Relaxed structures from a DFT study of Al on La's site next to Ge on La's site in La2O3 (P-3m1)

They can include metastable forms and reference structures, such as a clean host or a free molecule. Learned potentials proposed many of the starting structures, and made any amorphous part.

A periodic cell (AlGeLa46O72, charge -1), relaxed in HSE06:
120
Lattice="0 13.5758 0 11.757 -6.7879 0 0 -6.7879 -12.2783" pbc="T T T"
Al 9.929 -5.574 -11.463
O 1.99 -1.072 -11.46
O 9.877 -1.126 -11.482
O 5.883 -7.904 -11.435
O 9.833 -7.373 -11.397
O 8.325 -4.754 -11.411
O 3.961 -4.557 -11.363
O 5.865 -1.106 -11.389
O 3.809 2.206 -11.402
O 7.844 2.334 -11.371
O 1.868 5.577 -11.392
O 0.012 -4.538 -11.349
La 3.917 -2.257 -10.755
La 9.795 1.125 -10.762
La 5.852 1.166 -10.753
La 7.907 -8.886 -10.744
La 1.971 -5.709 -10.742
La 6.045 -5.652 -10.745
O 11.294 -4.79 -10.661
La 11.66 -2.408 -10.697
La 7.898 -2.276 -10.699
La 0.004 -2.189 -10.681
La 1.789 1.126 -10.703
La 3.919 4.51 -10.718
O 6.088 -3.472 -9.354
O 9.814 -9.942 -9.331
O 7.848 -0.004 -9.262
O 7.509 -6.924 -9.161
O 3.883 -6.844 -9.199
O 1.973 -3.363 -9.228
O 3.943 -0.014 -9.173
O 11.749 -0.007 -9.177
O 1.915 3.324 -9.246
O 5.799 3.392 -9.246
O 9.63 -2.964 -9.108
O 0.287 -0.317 -9.054
La 11.745 -4.579 -7.788
La 9.849 -7.919 -7.717
La 3.915 -4.563 -7.68
La 7.859 -4.484 -7.75
La 1.983 -1.163 -7.66
La 5.903 -1.083 -7.674
La 9.799 -1.099 -7.688
La 3.89 2.246 -7.711
La 7.806 2.312 -7.712
La 1.935 5.644 -7.695
La 5.851 5.689 -7.694
La 0.036 9.049 -7.699
O 9.79 -5.645 -7.111
O 4.029 -2.318 -7.051
O 9.78 1.247 -7.086
O 0.009 4.449 -7.059
O 11.752 -9.105 -6.957
O 5.884 -5.599 -7.009
O 7.793 -2.253 -6.971
O 1.947 1.148 -7.013
O 5.877 1.167 -7.039
O 3.876 4.483 -7.023
O 7.833 4.541 -7.047
O 1.967 7.916 -7.037
O 9.836 -7.888 -5.286
O 7.86 -4.522 -5.252
O 9.795 -1.07 -5.258
O 7.832 2.266 -5.291
O 1.97 5.671 -5.275
O 0.02 9.02 -5.282
O 3.905 -4.567 -5.24
O 11.746 -4.632 -5.218
O 1.967 -1.135 -5.216
O 5.939 -1.048 -5.201
O 3.902 2.252 -5.222
O 5.788 5.723 -5.193
La 11.751 -9.088 -4.553
La 9.776 -5.67 -4.605
La 5.891 -5.601 -4.592
La 3.967 -2.268 -4.575
La 7.867 -2.254 -4.596
La 11.751 -2.308 -4.617
La 1.96 1.107 -4.588
La 5.887 1.191 -4.578
La 9.8 1.184 -4.609
La 3.883 4.511 -4.597
La 7.82 4.566 -4.616
La 1.934 7.906 -4.537
O 9.457 3.616 -3.154
O 9.812 -3.364 -3.072
O 5.939 -3.339 -3.077
O 5.893 3.395 -3.081
O 0.044 6.349 -3.102
O 7.866 6.771 -3.053
O 2.348 10.386 -3.068
O 3.992 0.017 -2.99
O 8.036 0.15 -2.993
O 1.918 3.407 -3.029
O 11.748 -6.997 -2.942
O 3.71 6.872 -2.923
Ge 0.077 9.094 -1.755
La 9.907 -1.04 -1.624
La 7.964 2.317 -1.614
La 9.796 5.602 -1.587
La 1.893 5.673 -1.574
La 7.847 -4.465 -1.521
La 1.947 -1.239 -1.529
La 5.894 -1.101 -1.533
La 3.953 2.234 -1.515
La 0.012 2.267 -1.503
La 5.873 5.668 -1.519
La 3.805 9.073 -1.524
O 10.269 1.407 -0.966
O 9.791 -5.649 -0.903
O 7.941 -2.174 -0.881
O 1.969 1.09 -0.884
O 5.999 1.197 -0.877
O 3.916 4.512 -0.902
O 5.863 7.962 -0.912
O 1.516 8.184 -0.857
O 0.008 10.799 -0.866
O 11.697 -2.285 -0.782
O 3.966 -2.25 -0.817
O 7.801 4.507 -0.821

A periodic cell (AlGeLa46O72, charge -3), relaxed in HSE06:
120
Lattice="0 13.5758 0 11.757 -6.7879 0 0 -6.7879 -12.2783" pbc="T T T"
Al 0.068 -2.207 -11.51
O 0.03 2.235 -11.48
O 7.675 2.362 -11.538
O 10.27 -8.108 -11.384
O 7.871 -4.55 -11.39
O 3.982 -4.537 -11.428
O 1.579 -1.259 -11.403
O 5.782 -1.159 -11.368
O 3.907 2.206 -11.354
O 2.095 5.597 -11.402
O 5.998 -7.933 -11.303
O 9.796 -1.206 -11.129
O 0.257 -3.859 -10.944
Ge 10.544 0.575 -10.854
La 8.071 -9.124 -10.754
La 2.022 -5.676 -10.784
La 0.138 4.444 -10.758
La 5.925 -5.652 -10.718
La 9.886 -5.694 -10.708
La 3.783 -2.288 -10.717
La 7.738 -2.284 -10.653
La 1.896 1.067 -10.729
La 5.956 1.106 -10.742
La 4.02 4.471 -10.705
O 0.17 6.741 -9.421
O 1.914 3.314 -9.295
O 8.028 -6.778 -9.233
O 3.864 -6.741 -9.221
O 9.806 -3.606 -9.215
O 5.882 -3.42 -9.238
O 3.717 -0.103 -9.219
O 5.919 3.352 -9.155
O 11.727 -6.458 -9.079
O 2.324 -3.372 -9.05
O 7.514 -0.154 -9.084
O 9.503 -9.915 -8.915
La 11.551 -11.076 -8.427
La 9.746 -0.986 -7.857
La 3.857 -4.508 -7.67
La 7.882 -4.543 -7.67
La 11.714 -4.533 -7.67
La 1.963 -1.173 -7.691
La 5.873 -1.136 -7.668
La 3.881 2.232 -7.696
La 7.836 2.327 -7.741
La 5.856 5.629 -7.707
La 1.911 5.752 -7.729
La 9.778 -7.881 -7.647
O 11.695 -2.175 -7.161
O 5.909 -5.693 -7.059
O 7.886 -2.273 -7.073
O 9.924 1.267 -7.116
O 3.846 4.513 -7.128
O 11.737 -9.147 -7.041
O 1.967 1.13 -6.968
O 5.824 1.137 -7.013
O 1.781 7.998 -7.035
O 9.763 -5.616 -6.893
O 3.931 -2.258 -6.933
O 7.774 4.605 -6.939
O 9.783 -1.011 -5.43
O 1.972 -1.149 -5.261
O 3.94 2.266 -5.256
O 7.839 2.282 -5.289
O 5.759 5.628 -5.325
O 1.927 5.676 -5.326
O 3.89 -4.543 -5.215
O 7.802 -4.52 -5.169
O 11.737 -4.522 -5.164
O 5.906 -1.105 -5.213
O 9.808 -7.869 -5.144
La 11.676 -2.233 -4.677
La 9.763 1.16 -4.686
La 1.937 7.914 -4.657
La 5.856 -5.723 -4.607
La 3.942 -2.255 -4.553
La 0.015 -2.172 -4.566
La 7.896 -2.219 -4.641
La 1.964 1.134 -4.568
La 5.896 1.144 -4.607
La 3.847 4.514 -4.644
La 7.782 4.586 -4.55
La 9.762 -5.604 -4.46
O 11.736 2.318 -4.403
O 9.764 -3.065 -3.292
O 7.49 6.631 -3.19
O 0.259 -0.066 -3.055
O 7.935 0.047 -3.142
O 2.077 3.398 -3.123
O 0.011 6.533 -3.061
O 3.829 6.708 -3.116
O 5.882 -3.362 -2.981
O 3.953 -0.001 -3.042
O 5.883 3.404 -3.02
O 9.584 3.599 -2.876
O 2.184 10.32 -2.922
O 9.685 -5.646 -1.839
La 9.864 -1.123 -1.677
La 1.948 5.619 -1.692
La 0.015 9.043 -1.67
La 7.707 -4.463 -1.564
La 3.967 2.278 -1.571
La 2.018 -1.156 -1.532
La 5.934 -1.128 -1.506
La 7.889 2.314 -1.524
La 5.835 5.629 -1.534
La 3.892 9.068 -1.531
La 11.739 -4.724 -1.435
La 9.809 5.616 -1.431
O 0.016 4.354 -1.015
O 1.943 7.867 -0.955
O 7.945 -2.18 -0.91
O 5.922 1.12 -0.89
O 9.838 1.117 -0.944
O 2.022 1.166 -0.874
O 3.832 4.53 -0.867
O 5.83 7.874 -0.924
O 0.025 11.251 -0.911
O 4.043 -2.271 -0.807
O 7.815 4.585 -0.76

A periodic cell (AlGeLa46O72, charge -1), relaxed in DD-r2SCAN (22.5% exact exchange):
120
Lattice="0 13.59 0 11.7693 -6.795 0 0 -6.795 -12.2225" pbc="T T T"
O 5.892 -7.915 -11.386
Al 9.943 -5.584 -11.406
O 8.341 -4.769 -11.356
O 1.987 -1.072 -11.414
O 9.884 -1.139 -11.431
O 3.813 2.206 -11.357
O 9.845 -7.377 -11.344
O 3.964 -4.563 -11.315
O 0.01 -4.545 -11.3
O 5.874 -1.114 -11.336
O 7.851 2.327 -11.318
O 1.869 5.583 -11.347
La 7.91 -8.908 -10.692
La 1.972 -5.715 -10.696
La 6.041 -5.666 -10.694
La 3.918 -2.259 -10.703
La 7.905 -2.29 -10.652
La 1.792 1.126 -10.657
La 9.807 1.119 -10.708
La 5.854 1.16 -10.705
La 3.923 4.514 -10.67
O 11.301 -4.803 -10.604
La 11.675 -2.415 -10.649
La 0.003 -2.195 -10.637
O 9.823 -9.982 -9.289
O 6.072 -3.472 -9.306
O 3.908 -6.848 -9.177
O 1.97 -3.361 -9.203
O 3.933 -0.012 -9.151
O 7.859 -0.019 -9.22
O 11.756 -0.022 -9.156
O 1.921 3.334 -9.217
O 5.819 3.404 -9.216
O 7.537 -6.929 -9.11
O 9.646 -2.994 -9.06
O 0.274 -0.307 -9.013
La 11.742 -4.592 -7.774
La 9.854 -7.926 -7.693
La 3.924 -4.569 -7.663
La 7.869 -4.504 -7.72
La 5.913 -1.096 -7.655
La 9.806 -1.107 -7.657
La 3.889 2.244 -7.683
La 7.82 2.306 -7.692
La 1.934 5.645 -7.673
La 5.858 5.688 -7.664
La 0.031 9.059 -7.687
La 1.981 -1.164 -7.631
O 9.797 -5.658 -7.07
O 9.793 1.239 -7.064
O 5.889 -5.612 -6.982
O 4.029 -2.32 -7.033
O 1.946 1.15 -6.991
O 5.881 1.162 -7.024
O 0.01 4.45 -7.039
O 3.877 4.485 -7.003
O 7.842 4.536 -7.025
O 1.969 7.922 -7.032
O 11.761 -9.118 -6.938
O 7.8 -2.265 -6.945
O 9.845 -7.905 -5.259
O 7.843 2.257 -5.269
O 1.971 5.678 -5.255
O 0.02 9.025 -5.279
O 3.906 -4.574 -5.224
O 11.755 -4.64 -5.193
O 7.865 -4.534 -5.216
O 1.964 -1.138 -5.194
O 5.946 -1.056 -5.18
O 9.802 -1.078 -5.232
O 3.907 2.251 -5.198
O 5.794 5.72 -5.171
La 9.789 -5.685 -4.576
La 5.887 -5.615 -4.565
La 3.969 -2.271 -4.562
La 7.875 -2.261 -4.571
La 11.764 -2.316 -4.603
La 1.957 1.105 -4.565
La 5.896 1.186 -4.561
La 9.823 1.183 -4.581
La 3.882 4.516 -4.574
La 7.827 4.561 -4.6
La 11.763 -9.111 -4.529
La 1.929 7.92 -4.519
O 5.926 -3.351 -3.056
O 9.826 -3.372 -3.054
O 5.903 3.395 -3.066
O 9.473 3.603 -3.149
O 0.037 6.365 -3.102
O 2.339 10.388 -3.073
O 3.985 0.005 -2.984
O 8.029 0.132 -2.979
O 1.921 3.413 -3.024
O 7.869 6.764 -3.031
O 11.759 -6.99 -2.935
O 3.733 6.871 -2.925
Ge 0.069 9.095 -1.751
La 9.916 -1.046 -1.621
La 7.972 2.31 -1.61
La 9.804 5.598 -1.587
La 1.893 5.679 -1.578
La 7.855 -4.48 -1.523
La 1.951 -1.24 -1.536
La 5.904 -1.108 -1.542
La 3.956 2.237 -1.521
La 0.007 2.264 -1.512
La 5.88 5.668 -1.528
La 3.815 9.083 -1.532
O 10.293 1.411 -0.959
O 9.8 -5.665 -0.907
O 7.95 -2.186 -0.883
O 1.971 1.09 -0.892
O 6.002 1.195 -0.88
O 3.915 4.516 -0.909
O 5.867 7.964 -0.916
O 1.503 8.197 -0.869
O 0.007 10.789 -0.876
O 3.968 -2.254 -0.824
O 11.709 -2.288 -0.789
O 7.809 4.5 -0.823

A periodic cell (AlGeLa46O72, charge -3), relaxed in DD-r2SCAN (22.5% exact exchange):
120
Lattice="0 13.59 0 11.7693 -6.795 0 0 -6.795 -12.2225" pbc="T T T"
Al 0.079 -2.204 -11.489
O 7.688 2.356 -11.506
O 10.296 -8.122 -11.351
O 3.991 -4.55 -11.403
O 7.886 -4.564 -11.351
O 1.587 -1.266 -11.37
O 0.038 2.219 -11.447
O 2.1 5.595 -11.362
O 6.006 -7.949 -11.277
O 5.801 -1.172 -11.338
O 3.916 2.202 -11.326
O 9.811 -1.204 -11.078
O 0.275 -3.863 -10.972
La 2.031 -5.683 -10.754
Ge 10.57 0.55 -10.826
La 8.083 -9.143 -10.724
La 5.933 -5.67 -10.686
La 9.903 -5.714 -10.686
La 3.797 -2.301 -10.691
La 1.91 1.057 -10.705
La 5.967 1.1 -10.712
La 0.138 4.431 -10.722
La 4.03 4.47 -10.677
La 7.757 -2.295 -10.622
O 0.162 6.733 -9.398
O 1.926 3.309 -9.266
O 3.884 -6.753 -9.209
O 8.029 -6.801 -9.216
O 9.837 -3.604 -9.206
O 5.873 -3.427 -9.219
O 3.745 -0.105 -9.204
O 7.537 -0.146 -9.06
O 5.937 3.35 -9.148
O 11.755 -6.499 -9.046
O 2.314 -3.406 -9.048
O 9.534 -9.94 -8.904
La 11.582 -11.105 -8.41
La 9.767 -0.999 -7.858
La 7.898 -4.56 -7.663
La 3.871 -4.523 -7.666
La 11.738 -4.547 -7.656
La 1.958 -1.178 -7.688
La 5.876 -1.146 -7.667
La 3.893 2.225 -7.693
La 7.861 2.304 -7.743
La 5.883 5.625 -7.708
La 1.923 5.742 -7.724
La 9.808 -7.902 -7.644
O 11.72 -2.189 -7.15
O 5.923 -5.706 -7.057
O 7.897 -2.287 -7.08
O 9.95 1.253 -7.106
O 3.866 4.511 -7.125
O 11.762 -9.173 -7.031
O 1.979 1.122 -6.961
O 5.836 1.132 -7.01
O 1.785 7.994 -7.04
O 9.78 -5.631 -6.894
O 3.931 -2.269 -6.936
O 7.795 4.594 -6.941
O 9.798 -1.031 -5.421
O 1.978 -1.153 -5.256
O 7.856 2.27 -5.288
O 5.784 5.628 -5.32
O 1.941 5.671 -5.318
O 3.903 -4.556 -5.216
O 7.82 -4.534 -5.17
O 11.757 -4.537 -5.164
O 5.916 -1.117 -5.215
O 3.949 2.262 -5.247
O 9.827 -7.888 -5.149
La 11.701 -2.249 -4.67
La 9.788 1.149 -4.683
La 1.942 7.918 -4.659
La 5.871 -5.733 -4.604
La 3.948 -2.264 -4.556
La 0.021 -2.189 -4.561
La 7.906 -2.235 -4.644
La 1.971 1.127 -4.559
La 5.91 1.137 -4.607
La 3.87 4.513 -4.646
La 7.807 4.575 -4.559
La 9.782 -5.625 -4.449
O 11.756 2.309 -4.435
O 9.779 -3.098 -3.285
O 7.541 6.638 -3.19
O 0.238 -0.081 -3.059
O 3.961 -0.009 -3.053
O 7.933 0.034 -3.14
O 2.07 3.399 -3.131
O 0.012 6.562 -3.081
O 3.859 6.716 -3.123
O 5.892 -3.375 -3.008
O 5.9 3.402 -3.035
O 9.62 3.576 -2.902
O 2.169 10.31 -2.944
O 9.708 -5.654 -1.833
La 9.873 -1.128 -1.697
La 1.961 5.622 -1.718
La 0.02 9.044 -1.698
La 7.73 -4.477 -1.588
La 3.976 2.271 -1.597
La 5.854 5.628 -1.557
La 3.905 9.065 -1.559
La 2.018 -1.164 -1.546
La 5.946 -1.134 -1.534
La 7.902 2.306 -1.546
La 9.83 5.625 -1.457
La 11.751 -4.713 -1.422
O 9.85 1.11 -0.96
O 0.024 4.384 -1.046
O 1.955 7.867 -0.979
O 5.844 7.874 -0.952
O 7.958 -2.189 -0.932
O 5.933 1.116 -0.914
O 2.031 1.158 -0.903
O 3.845 4.529 -0.894
O 0.027 11.251 -0.928
O 4.047 -2.282 -0.84
O 7.84 4.579 -0.784

A periodic cell (AlGeLa46O72, charge -1), relaxed in r2SCAN:
120
Lattice="0 13.632 0 11.8057 -6.816 0 0 -6.816 -12.2535" pbc="T T T"
O 9.913 -1.142 -11.457
O 5.911 -7.939 -11.416
O 9.874 -7.406 -11.366
Al 9.97 -5.603 -11.433
O 8.362 -4.782 -11.379
O 1.992 -1.077 -11.438
O 5.893 -1.118 -11.366
O 3.828 2.213 -11.383
O 1.877 5.602 -11.373
O 0.01 -4.559 -11.33
O 3.976 -4.577 -11.344
O 7.875 2.334 -11.347
La 7.935 -8.936 -10.718
La 1.978 -5.731 -10.721
La 6.06 -5.683 -10.72
La 11.715 -2.42 -10.677
La 3.931 -2.268 -10.728
La 7.929 -2.298 -10.679
La 0.001 -2.202 -10.663
La 1.801 1.131 -10.684
La 9.837 1.124 -10.733
La 5.874 1.163 -10.73
La 3.936 4.528 -10.695
O 11.338 -4.816 -10.632
O 9.854 -10.015 -9.312
O 6.09 -3.482 -9.33
O 3.921 -6.869 -9.199
O 1.976 -3.373 -9.225
O 3.946 -0.013 -9.172
O 7.884 -0.018 -9.243
O 11.793 -0.018 -9.176
O 1.928 3.344 -9.241
O 5.838 3.416 -9.24
O 7.559 -6.951 -9.133
O 9.672 -3.004 -9.081
O 0.27 -0.31 -9.033
La 11.778 -4.606 -7.794
La 9.885 -7.95 -7.716
La 3.937 -4.583 -7.685
La 7.893 -4.517 -7.743
La 1.987 -1.168 -7.654
La 5.93 -1.098 -7.676
La 9.836 -1.11 -7.679
La 3.902 2.25 -7.705
La 7.844 2.313 -7.713
La 1.94 5.662 -7.696
La 5.876 5.705 -7.685
La 0.032 9.086 -7.706
O 9.827 -5.675 -7.091
O 9.824 1.242 -7.077
O 0.011 4.464 -7.058
O 11.797 -9.147 -6.954
O 5.908 -5.629 -7
O 4.041 -2.327 -7.05
O 7.823 -2.271 -6.962
O 1.952 1.153 -7.01
O 5.899 1.166 -7.042
O 3.89 4.499 -7.021
O 7.867 4.55 -7.042
O 1.976 7.946 -7.047
O 9.876 -7.928 -5.274
O 7.867 2.264 -5.281
O 1.978 5.694 -5.27
O 0.021 9.053 -5.285
O 11.791 -4.653 -5.21
O 3.919 -4.589 -5.238
O 7.89 -4.547 -5.23
O 1.97 -1.141 -5.207
O 5.962 -1.059 -5.193
O 9.832 -1.082 -5.245
O 3.918 2.258 -5.211
O 5.813 5.738 -5.185
La 9.82 -5.701 -4.586
La 5.907 -5.632 -4.575
La 3.981 -2.279 -4.572
La 7.898 -2.268 -4.581
La 11.801 -2.323 -4.613
La 1.963 1.109 -4.575
La 5.914 1.19 -4.57
La 9.851 1.185 -4.592
La 3.896 4.53 -4.583
La 7.852 4.576 -4.609
La 11.799 -9.136 -4.541
La 1.939 7.942 -4.531
O 9.51 3.612 -3.161
O 5.944 -3.362 -3.066
O 9.858 -3.384 -3.062
O 5.92 3.406 -3.075
O 0.038 6.392 -3.111
O 2.339 10.415 -3.082
O 3.997 0.004 -2.99
O 8.05 0.132 -2.988
O 1.925 3.424 -3.033
O 7.895 6.785 -3.041
O 11.795 -7.007 -2.944
O 3.746 6.89 -2.934
Ge 0.072 9.124 -1.762
La 9.944 -1.05 -1.628
La 7.995 2.316 -1.617
La 9.837 5.617 -1.59
La 1.9 5.699 -1.581
La 7.879 -4.494 -1.529
La 1.956 -1.242 -1.541
La 5.921 -1.111 -1.549
La 3.968 2.244 -1.527
La 0.007 2.271 -1.519
La 5.898 5.686 -1.535
La 3.828 9.109 -1.536
O 10.312 1.407 -0.965
O 9.83 -5.683 -0.908
O 7.974 -2.194 -0.887
O 1.977 1.094 -0.894
O 6.02 1.199 -0.883
O 3.927 4.53 -0.911
O 5.886 7.989 -0.918
O 1.521 8.213 -0.869
O 0.006 10.838 -0.876
O 3.979 -2.262 -0.828
O 11.746 -2.293 -0.794
O 7.835 4.514 -0.828

A periodic cell (AlGeLa46O72, charge -3), relaxed in r2SCAN:
120
Lattice="0 13.632 0 11.8057 -6.816 0 0 -6.816 -12.2535" pbc="T T T"
Al 0.078 -2.214 -11.511
O 0.038 2.226 -11.477
O 7.72 2.36 -11.529
O 10.325 -8.148 -11.372
O 4.003 -4.562 -11.432
O 7.908 -4.58 -11.382
O 1.593 -1.27 -11.393
O 5.819 -1.175 -11.365
O 3.93 2.209 -11.357
O 2.105 5.614 -11.392
O 6.023 -7.975 -11.305
O 9.836 -1.211 -11.105
O 0.273 -3.882 -10.988
Ge 10.601 0.563 -10.859
La 2.037 -5.699 -10.781
La 8.108 -9.168 -10.749
La 5.95 -5.688 -10.712
La 9.932 -5.733 -10.712
La 3.81 -2.306 -10.717
La 7.78 -2.307 -10.65
La 1.918 1.061 -10.731
La 5.985 1.104 -10.738
La 0.137 4.445 -10.747
La 4.039 4.483 -10.703
O 0.161 6.76 -9.418
O 1.931 3.317 -9.294
O 3.895 -6.771 -9.232
O 8.057 -6.824 -9.242
O 9.866 -3.625 -9.23
O 5.892 -3.44 -9.245
O 3.759 -0.102 -9.228
O 5.954 3.359 -9.169
O 11.791 -6.518 -9.067
O 2.326 -3.408 -9.067
O 7.563 -0.138 -9.078
O 9.566 -9.977 -8.925
La 11.622 -11.142 -8.419
La 9.796 -1 -7.882
La 7.883 2.31 -7.766
La 9.839 -7.927 -7.668
La 7.923 -4.574 -7.685
La 11.774 -4.562 -7.679
La 3.886 -4.536 -7.688
La 1.966 -1.18 -7.711
La 5.896 -1.148 -7.689
La 3.906 2.233 -7.714
La 5.9 5.641 -7.731
La 1.928 5.763 -7.746
O 11.756 -2.196 -7.171
O 5.942 -5.725 -7.075
O 7.922 -2.295 -7.1
O 9.979 1.256 -7.124
O 3.875 4.526 -7.144
O 1.791 8.023 -7.058
O 11.8 -9.199 -7.049
O 3.947 -2.273 -6.952
O 1.987 1.127 -6.98
O 5.853 1.136 -7.025
O 7.819 4.609 -6.961
O 9.81 -5.652 -6.909
O 9.828 -1.035 -5.436
O 1.986 -1.156 -5.27
O 3.962 2.27 -5.26
O 7.879 2.277 -5.301
O 5.801 5.643 -5.334
O 1.946 5.691 -5.331
O 9.857 -7.914 -5.163
O 3.918 -4.569 -5.228
O 11.793 -4.551 -5.177
O 7.844 -4.549 -5.184
O 5.936 -1.121 -5.229
La 11.737 -2.256 -4.682
La 7.931 -2.243 -4.654
La 9.817 1.152 -4.694
La 3.88 4.528 -4.656
La 1.949 7.945 -4.67
La 5.891 -5.752 -4.614
La 3.962 -2.269 -4.566
La 0.022 -2.195 -4.573
La 1.977 1.131 -4.571
La 5.928 1.14 -4.616
La 7.831 4.589 -4.57
La 9.811 -5.645 -4.463
O 11.792 2.317 -4.465
O 9.811 -3.109 -3.295
O 7.567 6.658 -3.202
O 0.238 -0.078 -3.069
O 3.973 -0.01 -3.063
O 7.957 0.032 -3.147
O 2.071 3.408 -3.14
O 0.009 6.585 -3.085
O 3.874 6.736 -3.13
O 5.91 -3.383 -3.011
O 5.917 3.414 -3.041
O 2.172 10.34 -2.951
O 9.653 3.582 -2.906
O 9.738 -5.672 -1.828
La 9.904 -1.131 -1.702
La 1.966 5.641 -1.723
La 0.019 9.072 -1.7
La 7.755 -4.49 -1.59
La 2.023 -1.167 -1.552
La 3.989 2.279 -1.604
La 7.926 2.311 -1.554
La 5.871 5.645 -1.563
La 3.918 9.094 -1.566
La 5.964 -1.139 -1.541
La 9.859 5.639 -1.462
La 11.791 -4.727 -1.443
O 9.88 1.112 -0.961
O 0.024 4.395 -1.047
O 1.962 7.891 -0.981
O 5.864 7.899 -0.952
O 7.983 -2.196 -0.931
O 5.95 1.118 -0.917
O 2.037 1.162 -0.906
O 3.856 4.544 -0.897
O 0.027 11.286 -0.929
O 4.057 -2.288 -0.843
O 7.862 4.591 -0.789
